DFT results

## CoRuTa2 (110) (space group P4/mmm, no. 123), 6.4 Å slab
r2SCAN results
remark: not the ground state; doubtful
work function: 4.50 eV

## SnZrS2Se2 (space group Cm, no. 8), 2D sheet, 2 layers thick
rev-vdW-DF2 results
remark: doubtful
work function: 6.22 eV

## Hf2TiSe3Te3 (space group Cm), sheet, 2 layers
PBE+D3(BJ) results
work function: 4.90 eV

## MnS2 (001) (space group Pa-3, no. 205), 10.9 Å slab
r2SCAN results
work function: 4.64 eV